Calculated properties

1. In₃AlAs₄ [P-43m], Be replacing Al, ordered alloy: DD-RSH-CAM + a hydrogenic model with r2SCAN's band mass (remark: spin-orbit coupling matters here, and is left out; this method missed its lab check) acceptor level (0/−) above E_v 0.04 eV, acceptor level (0/−) below E_c 1.11 eV
2. the aqueous cleavage of the Si-H bond of SiH(GeH3)(OH)-H (a cluster model of SiGe) by OH⁻, 3 further explicit waters, etchant at 1 mol/L, an alternative to the lowest path found, associative path: PBE0-D3(BJ)/SMD//B3LYP-D4 (remark: this method missed its lab check) Δ‡G at 25 °C (greatest increase from the reactants or any preceding local minimum) 59.8 kJ/mol
3. amorphous indium gallium zinc oxide with an atomic ratio of In:Ga:Zn = 3:1:1, O atom (bonded to 1 In and 2 Ga; 3.37 Å from the defect) at an O vacancy holding two H (charge 0; as two H on metals; the missing O was bonded to 1 In and 2 Ga; nearest metals Ga at 2.0 Å, Ga at 2.2 Å, In at 2.7 Å, In at 3.4 Å and In at 3.6 Å): HSE06 on r2SCAN geometries (remark: such values missed their lab check; a learned potential made the glass) electric quadrupole coupling constant C_Q of the O-17 nucleus 4.81 MHz
4. the aqueous cleavage of the Al-O bond of AlF2(H2O)-OAl(OH)2(H2O) (a cluster model of Al2O3) by HF2⁻, 3 further explicit waters, etchant at 1 mol/L, a path on which the metal first binds the new group: PBE0-D3(BJ)/SMD//B3LYP-D4 (remark: this method missed its lab check; the change with temperature is unreliable; the metal has fewer neighbors than in many solids, so may react far more easily than its film; the metal may hold too few waters; ωB97M-V's barriers on metals are below measured ones; forms with a further bridge, which can be much lower, were left out) decadic logarithm of the Eyring–Polanyi rate per bond in s⁻¹ at 80 °C with etchant at 1 mol dm⁻³ 8.0